First-principles data

Formula & Space group & Case & Method & Theoretical E_gap [eV] \\
\hline
BaCaSn2Te4 & P2/m & - & HISS+SOC & 1.49 \\
trigonal CdAgLaP₂ & P3m1 & using the LaAgCdAs₂ cell parameters & PBEsol+D3(BJ) & 0.60 \\
TiNbSi2 & C2/m & - & HSE & 0.00 \\
monoclinic AlGaIn₂Se₄ & C2 & biaxially strained by +4.5% in the (001) plane, cell otherwise fixed & HSE & 2.19 \\